First-principles data

With PET-MAD-S 1.6 (machine-learned potential), we obtain for Pb4P2IBr (space group P2/m) a volume per atom of 30.7 Å3/atom.
Calculations on Ca2AlGaSb2O10 (space group C2) with DFT-r2SCAN yield an average distance from the Sb site to its 6 nearest neighbors of 1.975 Å.